First-principles data

| Crystal | System | Theory | Remark | Enthalpy at 298 K relative to the separated reactants [kJ/mol] |
|---|---|---|---|---|
| the reactant complex of the gas-phase ligand exchange ScCp2Cl + AlH3 → ScHCp2 + AlH2Cl | singlet | r2SCAN-D4//ωB97X-D3(BJ) | not checked against measurements | -85.9 |